At the r2SCAN+rVV10 level, a surface N atom (bonded to 3 Si; 2.0 Å below the adsorbate-free surface's top heavy atom) beside reacted acetylacetone (enol) (split into C5H7O2 (on Si) and H (on N)) on bare (10$\bar{1}$0)-oriented β-Si$_{3}$N$_{4}$ surface (adsorption density 0.76 nm⁻²) (remark: other products may be lower) shows a N-Si bond length (min) of 1.73 Å and a longest N–Si bond of 1.74 Å.